Si(100) (2×1) reconstructed surface with every dimer atom capped by one Cl, reaction Hf(NEtMe)4 → Hf(NEtMe)3* + NEtMe* (opening one of the surface's Si-Si bonds; Hf(NEtMe)4 = tetrakis(ethylmethylamido)hafnium), 1.18 nm² of surface per supercell; r2SCAN+rVV10 (remark: not checked against measurements); E(adsorbed products) − E(separated reactants) 1.43 eV
clean TiN(100) surface, reaction Ir(acac)3 → IrC5H7O2* + C5H7O2* + C5H7O2* (in which further bonds part too; Ir(acac)3 = tris(acetylacetonato)iridium), 1.78 nm² of surface per supercell; r2SCAN+rVV10 (remark: this method missed its lab check on barriers; a structure isn't fully relaxed); ETS relative to the separated reactants -3.56 eV
a-SiO₂ slab with 4.1 surface OH per nm², reaction O-H* + HfCl4 → O-HfCl3* + HCl at a full inhibitor layer of (dimethylamino)dimethyl(3,3,3-trifluoropropyl)silane (bound by SiMe2(C2H4CF3)(NMe2) + H* → SiC5H10F3* + C2H7N; 2.1 per nm²), 1.45 nm² of surface per supercell; rev-vdW-DF2//r2SCAN+rVV10 (remark: not checked against measurements; one patch of a glass that a learned potential made; the slab has a lower form); ETS relative to the separated reactants 0.41 eV; Ea from the adsorbed state 0.83 eV; increase in TS energy caused by the inhibitor, relative to the uninhibited surface, each at its best site 0.88 eV; E(adsorbed products) − E(separated reactants) 0.16 eV; net reaction energy with reactants and products at infinite separation 0.28 eV
bare Ru(0001), reaction CCTBA → CCTBA* (between the inhibitors; CCTBA = dicobalt hexacarbonyl tert-butylacetylene) at a full inhibitor layer of (dimethylamino)trimethylsilane (bound by SiMe3(NMe2) → SiC5H14N* + ½ H2; 1.9 per nm²), 1.57 nm² cell; rev-vdW-DF2//r2SCAN+rVV10 (remark: not checked against measurements; other bonds change too; the inhibitors move aside, over an unknown barrier); E(adsorbed products) − E(separated reactants) -3.17 eV
hydroxylated (-111) surface of monoclinic HfO₂ with terminal and bridging OH coverages of 2.3 and 2.3 nm⁻², respectively, HfCl4 adsorbed on a full inhibitor layer of butanethiol (bound by BuSH + OH* → C4H9S* + H2O; 3.8 per nm²), less one molecule per cell,, 1.31 nm² of surface per supercell; rev-vdW-DF2//r2SCAN+rVV10 (remark: not checked against measurements); ΔE_ads for the molecularly adsorbed state (negative = stable) -1.65 eV
H-passivated 4H-SiC(0001) with one H atom per top-layer Si, reaction Si-H* + Hf(MeCp)2Me(OMe) → Si-Hf(MeCp)2(OMe)* + CH4 (Hf(MeCp)2Me(OMe) = methoxo(methyl)bis(methylcyclopentadienyl)hafnium), 0.98 nm² supercell, gas pressure 10 Pa; transition-state theory on optB88-vdW//r2SCAN+rVV10 (remark: r2SCAN+rVV10 missed its lab check on sticking probabilities; a lower path may exist; on the hexagonally stacked one of this polytype's two terraces); log10(net TOF / s⁻¹) at 150 °C, without competing reactions -20.9; log10(net TOF / s⁻¹) at 250 °C, without competing reactions -17.4; log10(net TOF / s⁻¹) at 350 °C, without competing reactions -15.0; log10(net TOF / s⁻¹) at 450 °C, without competing reactions -13.3
molybdenum (110) surface with an ordered (2×1) oxygen adlayer in three-fold hollows at half-monolayer coverage, reaction HfCl4 → HfCl3* + Cl* at a full inhibitor layer of butanethiol (bound by BuSH → C4H9S* + ½ H2; 5.0 per nm²), less one molecule per cell,, 1.82 nm² of surface per supercell; rev-vdW-DF2//r2SCAN+rVV10 (remark: not checked against measurements; the inhibitors move aside, over an unknown barrier; the reference layer relaxed to a lower form; the top may be a constrained point on the way into the layer); ETS relative to the separated reactants -0.18 eV
clean (110) facet of W, reaction Hf(OiPr)4 → C12H27HfO4* + H* (by C-H scission; Hf(OiPr)4 = tetraisopropoxohafnium) at a full inhibitor layer of aniline (bound by aniline → C6H6N* + ½ H2; 2.7 per nm²), 1.48 nm² of surface per supercell; optB88-vdW//r2SCAN+rVV10 (remark: not checked against measurements); ETS relative to the separated reactants -0.06 eV; Ea from the adsorbed state 1.57 eV; increase in TS energy caused by the inhibitor, relative to the uninhibited surface, each at its best site 2.81 eV; E(adsorbed products) − E(separated reactants) -0.94 eV
amorphous Ta₂O₅ with adsorbed O-Mo(PhEt)(PhEt·H)* (OH density 4.7 per nm²) from the addition of bis(ethylbenzene)molybdenum to O-H* with no gas-phase byproduct, reaction Mo(PhEt)(PhEt·H)* + H2 → MoH(PhEt)(PhEt·H)* + H* (with that H on an atom that held the fragment), 1.27 nm² supercell, gas pressure 10 Pa; transition-state theory on rev-vdW-DF2//r2SCAN+rVV10 (remark: not checked against measurements; a higher saddle may lie on the way; a lower path may exist; includes a rearrangement of the surface; one patch of a glass that a learned potential made; the adsorbed and transition states count from slightly different forms of the surface; the precursor's own reaction is doubtful; the product can fall back, so it assumes a further step that takes 1 s; the reference surface isn't in its lowest form; the slab has a lower form; the surface rearranged as it relaxed; with estimated vibrations); log10(net TOF / s⁻¹) at 150 °C, without competing reactions -20.9; log10(net TOF / s⁻¹) at 250 °C, without competing reactions -18.6; log10(net TOF / s⁻¹) at 350 °C, without competing reactions -17.0; log10(net TOF / s⁻¹) at 450 °C, without competing reactions -15.9
clean (111) facet of Cu, bis(ethylcyclopentadienyl)ruthenium adsorbed on a full inhibitor layer of 1,3-diisopropylimidazol-2-ylidene (bound by IiPr → IiPr*; 1.3 per nm²), 1.48 nm² supercell, gas pressure 10 Pa; transition-state theory on rev-vdW-DF2//r2SCAN+rVV10 (remark: not checked against measurements; with estimated vibrations); base-10 logarithm of the equilibrium fractional coverage of the intact adsorbate at 250 °C, without reactions -8.7
Si0.5Ge0.5(100), with OH on each dimer's Si and H on its Ge, on alternate sides of the row, reaction Ge-H* + MoCl5 → Ge-MoCl4* + HCl at a full inhibitor layer of (dimethylamino)trimethylsilane (bound by SiMe3(NMe2) + H* → SiC3H9* + C2H7N; 3.3 per nm²), less one molecule per cell,, 1.22 nm² cell; optB88-vdW//r2SCAN+rVV10 (remark: not checked against measurements; one random arrangement of the alloy); net reaction energy with reactants and products at infinite separation -0.25 eV
adsorbate-free (111) surface of CoSi₂ whose outermost trilayer is Si-Co-Si, reaction C4H9S* → C4H9* + S* at a full inhibitor layer of butanethiol (bound by BuSH → C4H9S* + H*; 3.6 per nm²), 1.10 nm² of surface per supercell; transition-state theory on rev-vdW-DF2//r2SCAN+rVV10 (remark: r2SCAN+rVV10 missed its lab check on layers' densities and losses; the products may lie far above their lowest places; with estimated vibrations); log10 of the reverse rate constant in s⁻¹ at 250 °C -7.4
clean TiC(100) surface, reaction Ru(tmm)(CO)3 → Ru(tmm)(CO)2* + CO* (Ru(tmm)(CO)3 = tricarbonyl(trimethylenemethane)ruthenium) at a full inhibitor layer of butanethiol (bound by BuSH → C4H9S* + H*; 2.5 per nm²), 1.21 nm² of surface per supercell; optB88-vdW//r2SCAN+rVV10 (remark: not checked against measurements); E(adsorbed products) − E(separated reactants) -0.66 eV
a-Al₂O₃ slab with 7.2 surface OH per nm², reaction O-[C8H11O2Si]* + MoCl5 → O-MoCl4* + [C8H11O2Si]Cl at a full inhibitor layer of trimethoxy(phenyl)silane (bound by SiPh(OMe)3 + H* → SiC8H11O2* + CH4O; 1.8 per nm²), 1.11 nm² of surface per supercell; r2SCAN+rVV10 (remark: not checked against measurements; an unconfirmed saddle; one patch of a glass that a learned potential made; the slab has a lower form); ETS relative to the separated reactants -0.05 eV; Ea from the adsorbed state 0.96 eV
wurtzite CoO(0001) with 5.7 bridging OH per nm² (a model of cobalt's native oxide), tetrakis(dimethylamido)hafnium adsorbed on a full inhibitor layer of ethanol (bound by EtOH + OH* → C2H5O* + H2O; 5.7 per nm²), 1.40 nm² cell; optB88-vdW//r2SCAN+rVV10 (remark: not checked against measurements; this method nearly closes the oxide's gap); ΔE_ads for the molecularly adsorbed state (negative = stable) -0.88 eV